DFT results

| formula | symmetry | case | method | remark | result |
|---|---|---|---|---|---|
| AlAs | - | Zn(Al), [defect] = 1×10²⁰ cm⁻³, q = -1, ignoring scattering from mobile carriers | PBEsol (partly with r2SCAN force constants) + T-matrix and Boltzmann transport | the same calculation in r2SCAN missed its lab check on dopants that give free carriers; the defect's scattering is probably a little low | κL (300 K, defect IFC perturbation only) 60.2 W/(m K) |
| 4H-SiC | P63mc | Zn on C's site, 4H polytype, hexagonal (h) C site, charge +1, 3 unpaired electrons, no free-carrier scattering, averaged over directions | PBEsol (partly with r2SCAN force constants) + T-matrix and Boltzmann transport | the same calculation in r2SCAN missed its lab check on dopants that give free carriers; the defect's scattering is probably a little low; leaves out scattering by the defect's spin or reorientation; from a small supercell, whose images affect the defect strongly | lattice thermal conductivity κL (300 K, 1e17 defects/cm³) 420 W/(m K); lattice thermal conductivity at room temperature for a defect concentration of 1 × 10¹⁸ cm⁻³ 391 W/(m K); κL at room temperature with 1 × 10¹⁹ defects/cm³ 304 W/(m K); lattice heat conductivity for 1 × 10²⁰ defects per cubic centimetre at room temperature 157 W/(m K) |
| AlN | - | Sn(Al), defects of charge -1, no scattering by free electrons or holes, mean over crystal directions | r2SCAN + T-matrix and Boltzmann transport | this method missed its lab check on dopants that give free carriers; the defect's scattering is probably a little low | lattice thermal conductivity κL (300 K, 1e17 defects/cm³) 341 W/(m K); lattice thermal conductivity at room temperature for a defect concentration of 1 × 10¹⁸ cm⁻³ 319 W/(m K); κL at room temperature with 1 × 10¹⁹ defects/cm³ 236 W/(m K); lattice heat conductivity for 1 × 10²⁰ defects per cubic centimetre at room temperature 94.8 W/(m K) |
| α-Al2O3 | R-3c | P on O's site, charge -1, no free-carrier scattering, averaged over directions | HSE06 (partly with r2SCAN force constants) + T-matrix and Boltzmann transport | the same calculation in r2SCAN missed its lab check on dopants that give free carriers; the defect's scattering is probably a little low | lattice thermal conductivity κL (300 K, 1e17 defects/cm³) 37.3 W/(m K); lattice thermal conductivity at room temperature for a defect concentration of 1 × 10¹⁸ cm⁻³ 37.2 W/(m K); κL at room temperature with 1 × 10¹⁹ defects/cm³ 35.8 W/(m K); lattice heat conductivity for 1 × 10²⁰ defects per cubic centimetre at room temperature 27.7 W/(m K); lattice thermal conductivity κL (300 K, 1e21 defects/cm³) 14.3 W/(m K) |